Simulation summary

regular Si-Si bond near the SiO2/Si(001) interface (model 3), 1.6 Å into the Si from interface 1, total charge 0, reaction: Si-Si + H2S → Si-SH + H-Si by r²SCAN+rVV10 + transition-state theory with a kT/h prefactor (remark: one path at one site in one model; an end point may not be fully relaxed; more than one step, with one saddle converged; not checked against measurements) => log10 of the zero-point-corrected forward rate per second (at 125 °C) -12.5, log10 of the zero-point-corrected forward rate per second (at 400 °C) -1.9
the reaction Si3H8* → SiH3SiH2* + SiH3* on Si-terminated TaSi2(10-12) precovered with 15.7 F per nm², 1.53 nm² cell by optB88-vdW//rev-vdW-DF2 (remark: the same calculation in rev-vdW-DF2 missed its lab check on clean surfaces' barriers; the layer has a lower arrangement that the search missed; the surface itself rearranges; counts from the reactant's rearranged layer; the search may have missed a lower arrangement of the layer; may include a further rebuilding of the surface; no saddle, and the path may rise further) => energy of the proposed path's top relative to the gas-phase reactant 1.95 eV